Calculated properties

formula & symmetry & method & remark & energy relative to the composition-weighted average of K2PdH3Cl and K2PdH3Br in their Amm2 forms [meV per atom] \\
\hline
K4Pd2H6BrCl & #44 & HSE03 & doubtful: it includes the strain energy of another functional's geometry & 0.957 \\